Simulation summary

At the r2SCAN+U+rVV10 level, NiSnF4 (space group C2) shows a monolayer IP of 6.53 eV, an electron affinity of the monolayer of 2.13 eV, a net moment μ<sub>net</sub> of the free-standing layer of 0.00 μB per formula unit, a geometric thickness of one layer (without vdW radii) of 4.85 Å, an interlayer spacing in the crystal of 6.20 Å and a d<sub>min</sub> (interlayer, atom to atom) of 2.54 Å.

At the r2SCAN+rVV10 level, monoclinic Hf<sub>2</sub>TeS<sub>6</sub> (space group C2/m, no. 12) shows a monolayer IP of 6.46 eV, an electron affinity of the monolayer of 4.79 eV, a geometric thickness of one layer (without vdW radii) of 2.96 Å, a strain ε of the layer when freed from the bulk of 0.0 %, an interlayer spacing in the crystal of 5.98 Å and a d<sub>min</sub> (interlayer, atom to atom) of 3.57 Å.

At the r2SCAN+rVV10 level, LaNI (space group C2/m) shows a monolayer IP of 5.28 eV, an electron affinity of the monolayer of 4.42 eV, a geometric thickness of one layer (without vdW radii) of 7.10 Å, a strain ε of the layer when freed from the bulk of 0.0 %, an interlayer spacing in the crystal of 10.56 Å and a d<sub>min</sub> (interlayer, atom to atom) of 4.19 Å.

According to r2SCAN+rVV10, trigonal La<sub>2</sub>GeI<sub>2</sub> (space group P-3m1, no. 164) has a monolayer IP of 5.07 eV, an electron affinity of the monolayer of 4.45 eV, a geometric thickness of one layer (without vdW radii) of 7.49 Å, a strain ε of the layer when freed from the bulk of 0.0 %, an interlayer spacing in the crystal of 10.88 Å and a d<sub>min</sub> (interlayer, atom to atom) of 4.27 Å.

At the r2SCAN+rVV10 level, Pb2Pt3O8 (space group C2/m) shows a monolayer IP of 4.70 eV, an electron affinity of the monolayer of 2.78 eV, a geometric thickness of one layer (without vdW radii) of 4.38 Å, an interlayer spacing in the crystal of 5.63 Å and a d<sub>min</sub> (interlayer, atom to atom) of 2.80 Å.

According to r2SCAN+rVV10, Hf2ZrSe6 (space group C2/m) has a monolayer IP of 5.92 eV, an electron affinity of the monolayer of 5.04 eV, a geometric thickness of one layer (without vdW radii) of 3.13 Å, a strain ε of the layer when freed from the bulk of 0.0 %, an interlayer spacing in the crystal of 6.36 Å and a d<sub>min</sub> (interlayer, atom to atom) of 3.86 Å.

At the r2SCAN+rVV10 level, monoclinic SrBiBSe<sub>4</sub> (space group C2/m, no. 12) shows a monolayer IP of 5.96 eV, an electron affinity of the monolayer of 3.75 eV, a geometric thickness of one layer (without vdW radii) of 6.53 Å, an interlayer spacing in the crystal of 7.73 Å and a d<sub>min</sub> (interlayer, atom to atom) of 3.51 Å.

At the r2SCAN+rVV10 level, rhombohedral platinum ditelluride (space group R-3m, no. 166) shows a monolayer IP of 4.90 eV, an electron affinity of the monolayer of 4.12 eV, a geometric thickness of one layer (without vdW radii) of 2.81 Å, an interlayer spacing in the crystal of 5.97 Å and a d<sub>min</sub> (interlayer, atom to atom) of 3.90 Å.

According to r2SCAN+rVV10, rhombohedral tin(IV) sulfide (space group R-3m, no. 166) has a monolayer IP of 7.11 eV, an electron affinity of the monolayer of 5.16 eV, a geometric thickness of one layer (without vdW radii) of 2.93 Å, a strain ε of the layer when freed from the bulk of -0.2 %, an interlayer spacing in the crystal of 5.99 Å and a d<sub>min</sub> (interlayer, atom to atom) of 3.69 Å.

At the r2SCAN+rVV10 level, monoclinic indium(II) telluride (space group C2/m, no. 12) shows a monolayer IP of 5.25 eV, an electron affinity of the monolayer of 3.71 eV, a geometric thickness of one layer (without vdW radii) of 3.75 Å, an interlayer spacing in the crystal of 4.79 Å and a d<sub>min</sub> (interlayer, atom to atom) of 3.62 Å.

At the r2SCAN+rVV10 level, orthorhombic BiAlSe<sub>3</sub> (space group Ama2, no. 40) shows a monolayer IP of 6.09 eV, an electron affinity of the monolayer of 3.94 eV, a geometric thickness of one layer (without vdW radii) of 8.06 Å, an interlayer spacing in the crystal of 11.13 Å and a d<sub>min</sub> (interlayer, atom to atom) of 3.71 Å.

According to r2SCAN+rVV10, orthorhombic tin(II) sulfide (space group Cmcm, no. 63) has a monolayer IP of 5.26 eV, an electron affinity of the monolayer of 3.18 eV, a geometric thickness of one layer (without vdW radii) of 2.29 Å, an interlayer spacing in the crystal of 5.70 Å and a d<sub>min</sub> (interlayer, atom to atom) of 3.92 Å.